| formula | case | theory | remark | Si 2p BE shift (reference: mean Si⁰ peak position inside the Si layer) [eV] |
|---|---|---|---|---|
| SiO2 on Si(001) under 1.5% biaxial tension | Si atom (bonded to 1 H at 1.47 Å and 3 O at 1.62 to 1.64 Å; 3.6 Å into the amorphous SiO2 from the interface) in a stack | HSE06 ΔSCF | atoms' shifts narrowly missed their lab check; one small model of the interface; the frozen core made Si's shifts 12% too large in test molecules; includes this model's interface dipole | 3.69 |